PET-OMat-S (machine-learned potential) run on Ca₂CrN₃ (P1̄), (100) surface, 4.7 Å thick film finished: γ_surf = 0.86 J m-2
PBEsol run on BaPd₂Ge (P6₃/mmc) finished: minimum optical phonon frequency ω_min at the Γ point (imaginary modes negative) = 28.72 cm-1